{"compound": "C14H10AgN5O3S2", "space_group": "P2/c", "method": "r2SCAN+rVV10", "electrons per atom (filled shells, Ag 4d)": 9.8, "band centre from the valence band top (filled shells, Ag 4d) [eV]": -1.64, "electrons per atom (filled shells, C 2p)": 2.7, "band centre from the valence band top (filled shells, C 2p) [eV]": -5.53, "electrons per atom (filled shells, O 2p)": 4.5, "band centre from the valence band top (filled shells, O 2p) [eV]": -3.44}